[LAK] orthorhombic Al1 Co1 Cu1 Ti1 [Pmmm], constrained to the TiCoPtAl lattice: net magnetization = 0.4 μB per atom
[PBE] orthorhombic Co3 Mo3 Ta2 [Amm2], at p = 3 GPa: a = 4.362 Å, unit-cell parameter b = 5.192 Å, c-axis length = 10.11 Å, D_calc = 11.99 g/cm³, mean NN distance = 2.571 Å, distance from tantalum to the closest atom in its first coordination shell = 2.566 Å
[HSE06@PBE] AlTaO4 [C2/m], +4.5% uniaxial strain along [010]: calculated minimum direct band gap = 6.063 eV
[Stillinger-Weber (force field)] monoclinic S5 Te1 Zn6 [Cm]: cell volume per atom = 21 Å³ per atom